Simulation summary

- rhombohedral La<sub>4</sub>AlGa<sub>3</sub>O<sub>12</sub> (R-3): MACE-MPA-0 (machine-learned potential) formation energy from the elements -2.99 eV atom⁻¹
- (1 0 0)-oriented beta-tin-type InSb surface, 14.5 Å thin film: DFT (PBEsol) average nearest-neighbor distance 2.984 angstrom, separation of the film's two opposite outermost atomic planes 11.99 angstrom, shortest interatomic distance 2.958 angstrom
- trigonal SnSi<sub>5</sub>C<sub>4</sub>Ge<sub>2</sub> (P3m1), substitutional Ga impurity at the Si site (site 3 of 5), doped with 20% gallium: r2SCAN+D3(BJ)-ATM density of states within about 0.4 eV of the Fermi energy 0.096 states/eV per atom
- Sb2S3 (Pnma): r2SCAN+rVV10 (remark: doubtful: it includes the strain energy of another functional's geometry) formation energy from the elements -0.37 eV atom⁻¹ [measured: formation enthalpy -141.8 kJ/mol (298 K)]
- GaAlN2 (Cm), neutral Ga-on-Al antisite (site 1 of 3), 24-atom cell: TPSS (remark: doubtful) calculated widest gap in the density of states around E<sub>F</sub> 2.776 eV
- monoclinic DyTaO<sub>4</sub> (P2/c): PBEsol+U (remark: not the ground state) magnetic moment per atom 0.83 μ_B/atom
- monoclinic Nb<sub>2</sub>SeS<sub>3</sub>Br<sub>4</sub> (Cm), 2D form, 1 layer thick: optB88-vdW (remark: doubtful: it includes the strain energy of another functional's geometry) formation energy from the elements -1.03 eV atom⁻¹
- monoclinic Fe<sub>5</sub>Ni<sub>2</sub> (C2/m): EAM (force field) (remark: without LO-TO splitting) ω<sub>max</sub>(Γ) 275 cm-1
- sinoite (Si<sub>2</sub>N<sub>2</sub>O), (0 1 0) slab, 5.5 Å thin film: r2SCAN meta-GGA average nearest-neighbor distance 1.627 angstrom, separation of the film's two opposite outermost atomic planes 4.202 angstrom, shortest interatomic distance 1.602 angstrom
- (1 1 0)-oriented tetragonal YScInN<sub>3</sub> surface (I4mm), 7.1 Å thin film: DFT (PBEsol) calculated VBM–CBM gap 0.73 eV
- (10-10)-oriented hexagonal InN surface, 15.3 Å thin film: DFT (PBE) electron affinity 4.74 eV [measured: InN (P63mc): electron affinity 5.8 eV (approximate value)]
- (1 0 0)-oriented monoclinic CdSnO<sub>3</sub> surface (C2/m), 11.6 Å thin film: optB88-vdW electron affinity 6.29 eV
- NbSi<sub>2</sub>, slab cut parallel to the (0001) plane, thickness: approx. 9 Å: DFT (PBEsol) work function Φ 4.05 eV
- Bi2O2Se (I4/mmm), (100) surface, 3.9 Å film: PET-MAD-S 1.6 (machine-learned potential) γ<sub>surf</sub> 0.43 J m-2
- trigonal In<sub>2</sub>GaP<sub>3</sub> (P3m1): r2SCAN meta-GGA calculated widest gap in the density of states around E<sub>F</sub> 0.947 eV, calculated gap between the highest occupied and lowest unoccupied levels 0.947 eV
- (1 1 0)-oriented half-Heusler TiNiSn surface, 8.3 Å thin film: DFT (PBEsol) ionisation energy 4.32 eV